DFT results

We ran r2SCAN ΔSCF on r2SCAN+rVV10 geometries on a surface Si atom (bonded to 3 N, and to P of the adsorbate; 0.2 Å above the adsorbate-free surface's top heavy atom) beside intact adsorbed PH3 on bare β-Si3N4(10-10) (coverage 0.76 per nm²) (remark: its lab check passed, but had no case like this) and found that its core-level Si 2p3/2 binding energy (from the vacuum level of the adsorbate-free surface, calibrated to one measured line) is 108.05 eV, its core-level Si 2p3/2 binding-energy shift (relative to the substrate's own line) is 0.66 eV, its initial-state part of the Si 2p3/2 shift (relative to the substrate's own line) is 0.63 eV and its final-state (screening) part of the Si 2p3/2 shift (relative to the substrate's own line) is 0.03 eV.